r2SCAN on HSE06 geometries gives boron on the aluminum site neighboring a nitrogen monovacancy (B_Al–V_N) in wurtzite AlN (charge +2, spin 1/2, about Cs symmetry, nucleus: N with 4 Al at 1.85 to 1.92 Å, 1.85 Å from the atom with the most spin, mean of 2 alike) an e²Qq/h (¹⁴N) of 0.56 MHz and a local spin population from Voronoi analysis of 0.030 electrons.